Task: estimate the DFT-PBEsol result for Ti substituting for Ca (11-fold site) in Ca3SiO [Imma] (16.7% Ti) (remark: doubtful: the moment doesn't fit the electron count, so bands are partly filled on this k-mesh).
Answer: net μ_spin per cell 1.73 Bohr magnetons and highest spin magnetic moment among all atomic sites 0.818 Bohr magnetons

Task: estimate the r2SCAN+SOC result for a neutral missing Se atom in ordered ScSe₀.₂₅S₀.₇₅ [Cmmm] (32-atom cell).
Answer: DOS within ~0.4 eV of EF 0.499 states/eV per atom

Q: What does DFT (r2SCAN) give for a neutral In-on-Ni antisite (site 1 of 2) in Ni6InSn [P-6m2] (24-atom cell)?
A: The DOS within ~0.4 eV of EF is 0.716 states/eV per atom.

Task: estimate the DFT-PBEsol result for the (112̄0) surface plane of CsFeGaF₆ [P312] (8.1 Å film).
Answer: specific surface energy 0.33 J m⁻²

Q: What does optB86b-vdW give for Fe₂NiGa [P4/mmm] (remark: doubtful: it includes the strain energy of another functional's geometry)?
A: The ΔEf is -0.17 eV/atom.

Task: estimate the hybrid DFT (HSE06) result for the (0001) surface plane of CaMg₃Cu₃ [P6₃/m] (4.2 Å film) (remark: doubtful: it includes the strain energy of another functional's geometry).
Answer: specific surface energy 0.85 J m⁻²

Task: estimate the HSE06@PBE result for an ultrathin sheet of γ-indium monoselenide [R3m] (1 layer).
Answer: IP 6.38 eV

Task: estimate the DFT-PBEsol result for ordered Ba₀.₂₅Sr₀.₅Ca₀.₂₅S [Cmmm].
Answer: cell volume per atom 26.7 Å³/atom

Q: What does hybrid DFT (HSE06) give for a neutral H interstitial in CsRb2BiF6 [R3] (40-atom cell) (remark: doubtful: a hybrid seldom loses a moment, so this one has probably kept a false state from its start)?
A: The calculated maximum bandgap in the neighbourhood of the Fermi energy is 4.035 eV, the calculated energy gap between occupied and unoccupied states is 0.000 eV, the net μ_spin per cell is 0.000 Bohr magnetons and the highest spin magnetic moment among all atomic sites is 0.000 Bohr magnetons.

Task: estimate the B1WC result for calcium sulfate (CaSO₄) [P6₄22].
Answer: calculated maximum bandgap in the neighbourhood of the Fermi energy 7.538 eV and calculated energy gap between occupied and unoccupied states 7.538 eV

Q: What does DFT-PBEsol give for Ga₂AlN₂P [Imm2] (remark: without LO-TO splitting)?
A: The top zone-centre optical mode is 648 cm-1.

Q: What does hybrid DFT (HSE06) give for the (110) surface plane of CuAl₅ [Pmmm] (11.2 Å film)?
A: The electron work function is 4.18 eV.

Task: estimate the hybrid DFT (HSE06) result for La₂NiGa₆ [Fm3̄m] (remark: doubtful: it includes the strain energy of another functional's geometry).
Answer: ΔEf -0.65 eV/atom

Task: estimate the DFT (LDA) result for Sn₂TeSe₆ [C2/m] (remark: doubtful: it includes the strain energy of another functional's geometry).
Answer: ΔEf -0.22 eV/atom

Q: What does DFT-PBEsol give for the (101̄1) surface plane of D019 Fe₃Ge [P6₃/mmc] (12.0 Å film)?
A: The specific surface energy is 2.34 J m⁻².

Q: What does DFT (r2SCAN) give for V substituting for Ti in TiCu2 [Fd-3m] (1 in 8) (remark: doubtful)?
A: The net μ_spin per cell is 15.93 Bohr magnetons.

Task: estimate the DFT (r2SCAN) result for InAsP₂Se₆ [P2₁].
Answer: hole conductivity effective mass (directional harmonic mean) 0.604 m0

Q: What does DFT (r2SCAN) give for Hf substituting for Sn (3-fold site) in SnSTe [R3m] (1 in 8)?
A: The DOS within ~0.4 eV of EF is 0.269 states/eV per atom.

Q: What does DFT (r2SCAN) give for Si substituting for O in rutile SnO2 [P42/mnm] (1 in 16)?
A: The ΔE_sub is 6.88 eV.

Task: estimate the MACE-MPA-0 (machine-learned potential) result for the (101̄0) surface plane of Sc₂HfB₆ [P6/mmm] (9.4 Å film).
Answer: specific surface energy 2.69 J m⁻²

Task: estimate the hybrid DFT (HSE06) result for Pb substituting for Si in chalcopyrite ZnSiP2 [I-42d] (25% Pb).
Answer: lattice parameter a 5.481 Å, c-axis length 10.75 Å, average distance from the dopant site to its 4 nearest neighbors 2.540 Å and ΔV_atom/V_atom 6.023 %

Q: What does r2SCAN+D3(BJ)-ATM give for neutral interstitial Sr in Sr₄RuGaO₈ [Cmmm] (28-atom cell, from the pure elements) (remark: not the ground state)?
A: The formation enthalpy is 1.39 eV.

Task: estimate the r2SCAN+rVV10 result for a P atom occupying an O lattice site (site 3 of 4) in La₃AlO₆ [Cmc2₁] (1 in 24).
Answer: net μ_spin per cell 1 Bohr magnetons and highest spin magnetic moment among all atomic sites 0.406 Bohr magnetons

Task: estimate the r2SCAN+rVV10 result for a W atom occupying an Ag lattice site in Ag₂CdGeS₄ [Pmn2₁] (1 in 8).
Answer: calculated energy gap between occupied and unoccupied states 0.062 eV